compound  case  theory  remark  result
amorphous indium gallium zinc oxide with an atomic ratio of In:Ga:Zn = 1:3:2  Ga atom (bonded to 4 O; 2.88 Å from the defect) at interstitial H (charge +1; as a hydroxyl; nearest metals Ga at 2.4 Å, In at 2.5 Å, In at 2.5 Å, Zn at 2.7 Å and Ga at 2.9 Å)  LAK on r²SCAN geometries  such values missed their lab check; a learned potential made the glass  quadrupole coupling C_Q of ⁷¹Ga -9.5 MHz
a-GaZnO (Ga:Zn = 5:1)  Ga atom (bonded to 4 O; 2.66 Å from the defect) at interstitial H (charge -1; as H on metal; nearest metals Ga at 1.7 Å, Ga at 1.9 Å, Ga at 2.7 Å, Ga at 3.3 Å and Ga at 3.4 Å)  LAK on r²SCAN geometries  such values missed their lab check; a learned potential made the glass; usually not the lowest form at this charge  quadrupole coupling C_Q of ⁷¹Ga 17.4 MHz
a-InGaO (In:Ga = 1:5)  Ga atom (bonded to 4 O; to 5 O without the defect; 2.90 Å from the defect) at interstitial H (charge -1; as H on metal; nearest metals In at 1.7 Å, Ga at 2.3 Å, Ga at 2.7 Å, Ga at 2.9 Å and Ga at 3.0 Å)  r2SCAN  such values missed their lab check; a learned potential made the glass; usually not the lowest form at this charge; includes a lasting rearrangement of the glass  quadrupole coupling C_Q of ⁷¹Ga -16.4 MHz; field-gradient asymmetry η 0.38
amorphous indium gallium zinc oxide with an atomic ratio of In:Ga:Zn = 3:2:1  Ga atom (neighbours O at 1.85, 1.89, 1.97 and 2.18 Å; H at 1.67 Å; nearest metal In at 3.05 Å; 1.67 Å from the defect) at an O vacancy holding one H (charge +1; as H on metal; the missing O was bonded to 1 In, 1 Ga and 1 Zn; nearest metals Ga at 1.7 Å, In at 2.0 Å, Zn at 3.2 Å, Ga at 3.2 Å and In at 3.7 Å)  r2SCAN  such values missed their lab check; a learned potential made the glass; includes a lasting rearrangement of the glass  quadrupole coupling C_Q of ⁷¹Ga 13.0 MHz; field-gradient asymmetry η 0.76
a-GaZnO (Ga:Zn = 2:1)  Ga atom (bonded to 4 O; 2.53 Å from the defect) at an O vacancy holding two H (charge +2; as one H on metal and a hydroxyl; the missing O was bonded to 2 Ga and 2 Zn; nearest metals Ga at 1.9 Å, Zn at 1.9 Å, Ga at 2.4 Å, Zn at 2.5 Å and Zn at 3.3 Å)  r2SCAN  such values missed their lab check; a learned potential made the glass  quadrupole coupling C_Q of ⁷¹Ga -12.4 MHz; field-gradient asymmetry η 0.82
amorphous In-Ga-Zn oxide (In:Ga:Zn = 4:2:3)  Ga atom (bonded to 4 O; 3.30 Å from the defect) at an O vacancy holding one H (charge -1; as H on metal; the missing O was bonded to 2 In and 2 Zn; nearest metals In at 1.7 Å, In at 2.1 Å, Zn at 2.3 Å, Zn at 2.3 Å and In at 3.2 Å)  LAK on r²SCAN geometries  such values missed their lab check; a learned potential made the glass; metals trap two of the electrons, and in HSE06 such forms are almost never as stable as charge +1  quadrupole coupling C_Q of ⁷¹Ga 19.0 MHz
amorphous InGaZnO4 quenched at 3 K/ps  Ga atom (bonded to 4 O; 3.30 Å from the defect) at an O vacancy holding two H (charge +2; as one H on metal and a hydroxyl; the missing O was bonded to 2 In and 2 Zn; nearest metals In at 2.1 Å, In at 2.1 Å, Zn at 2.2 Å, Zn at 2.5 Å and Ga at 3.4 Å)  r2SCAN  such values missed their lab check; a learned potential made the glass  quadrupole coupling C_Q of ⁷¹Ga 11.4 MHz; field-gradient asymmetry η 0.71
amorphous Ga-Zn oxide (Ga:Zn = 1:2)  Ga atom (with a share of the trapped electrons; neighbours O at 1.89, 1.93 and 1.96 Å; nearest metal Ga at 2.52 Å; 1.64 Å from the defect) at an O vacancy with one H 2.8 Å away (charge -1; as H on metal; the missing O was bonded to 3 Ga; the metals nearest to the vacant site are Ga at 1.5 Å, Ga at 1.6 Å, Ga at 2.5 Å, Zn at 3.3 Å and Zn at 3.7 Å)  HSE06 on r²SCAN geometries  such values missed their lab check; a learned potential made the glass; metals trap two of the electrons, and in HSE06 such forms are almost never as stable as charge +1; the sign means little, as η is near 1  quadrupole coupling C_Q of ⁷¹Ga -22.3 MHz; field-gradient asymmetry η 0.99
amorphous indium gallium zinc oxide with an atomic ratio of In:Ga:Zn = 1:4:1  Ga atom (bonded to 5 O; 3.95 Å from the defect) at an O vacancy holding two H (charge +2; as one H on metal and a hydroxyl; the missing O was bonded to 3 Ga and 1 Zn; nearest metals Ga at 1.8 Å, Ga at 2.0 Å, Ga at 2.4 Å, Zn at 2.7 Å and Ga at 3.5 Å)  HSE06 on r²SCAN geometries  such values missed their lab check; a learned potential made the glass  quadrupole coupling C_Q of ⁷¹Ga 17.6 MHz
amorphous indium gallium zinc oxide with an atomic ratio of In:Ga:Zn = 10:1:1  Ga atom (bonded to 4 O and 1 H; to 4 O without the defect; 1.97 Å from the defect) at interstitial H (charge -1; as H on metal; nearest metals Zn at 1.9 Å, Ga at 2.0 Å, In at 2.1 Å, In at 3.1 Å and In at 3.1 Å)  LAK on r²SCAN geometries  such values missed their lab check; a learned potential made the glass; usually not the lowest form at this charge  quadrupole coupling C_Q of ⁷¹Ga -9.6 MHz
amorphous Ga-Zn oxide (Ga:Zn = 1:1)  Ga atom (bonded to 5 O; 3.78 Å from the defect) at an O vacancy holding one H (charge +1; as H on metal; the missing O was bonded to 2 Ga and 1 Zn; nearest metals Ga at 1.8 Å, Ga at 2.7 Å, Zn at 3.0 Å, Zn at 3.5 Å and Ga at 3.6 Å)  HSE06 on r²SCAN geometries  such values missed their lab check; a learned potential made the glass  quadrupole coupling C_Q of ⁷¹Ga -20.7 MHz
amorphous indium gallium zinc oxide with an atomic ratio of In:Ga:Zn = 1:3:6  Ga atom (bonded to 4 O; 3.03 Å from the defect) at interstitial H (charge -1; as a hydroxyl; nearest metals Ga at 2.5 Å, Zn at 2.5 Å, In at 3.0 Å, In at 3.0 Å and Ga at 3.0 Å)  r2SCAN  such values missed their lab check; a learned potential made the glass; it may ionize in a larger cell; metals trap two of the electrons, and in HSE06 such forms are almost never as stable as charge +1  quadrupole coupling C_Q of ⁷¹Ga 17.3 MHz; field-gradient asymmetry η 0.71
amorphous Ga2O3  Ga atom (bonded to 4 O; to 5 O without the defect; 2.63 Å from the defect) at an O vacancy holding one H (charge -1; as H on metal; the missing O was bonded to 3 Ga; nearest metals Ga at 1.4 Å, Ga at 1.5 Å, Ga at 2.6 Å, Ga at 2.8 Å and Ga at 3.4 Å)  r2SCAN  such values missed their lab check; a learned potential made the glass; the structure isn't a minimum in HSE06; metals trap two of the electrons  quadrupole coupling C_Q of ⁷¹Ga 46.6 MHz; field-gradient asymmetry η 0.36
a-GaZnO (Ga:Zn = 1:5)  Ga atom (bonded to 4 O; 3.04 Å from the defect) at an O vacancy holding one H (charge +1; as H on metal; the missing O was bonded to 1 Ga and 3 Zn; nearest metals Zn at 1.7 Å, Zn at 2.1 Å, Zn at 2.2 Å, Ga at 3.0 Å and Zn at 3.4 Å)  LAK on r²SCAN geometries  such values missed their lab check; a learned potential made the glass  quadrupole coupling C_Q of ⁷¹Ga 24.7 MHz
amorphous indium gallium zinc oxide with an atomic ratio of In:Ga:Zn = 2:3:1  Ga atom (bonded to 4 O; to 5 O without the defect; 2.97 Å from the defect) at an O vacancy (charge 0; the missing O was bonded to 2 Ga and 1 Zn; nearest metals Ga at 1.5 Å, Zn at 1.8 Å, In at 2.5 Å, Ga at 3.0 Å and Zn at 3.2 Å)  r2SCAN  such values missed their lab check; a learned potential made the glass  quadrupole coupling C_Q of ⁷¹Ga 20.0 MHz; field-gradient asymmetry η 0.70
a-InGaO (In:Ga = 1:1)  Ga atom (bonded to 4 O; 3.43 Å from the defect) at an O vacancy holding two H (charge +2; as one H on metal and a hydroxyl; the missing O was bonded to 3 Ga; nearest metals Ga at 1.9 Å, Ga at 2.0 Å, Ga at 2.4 Å, In at 3.3 Å and Ga at 3.3 Å)  r2SCAN  such values missed their lab check; a learned potential made the glass; the sign means little, as η is near 1  quadrupole coupling C_Q of ⁷¹Ga -21.6 MHz; field-gradient asymmetry η 0.91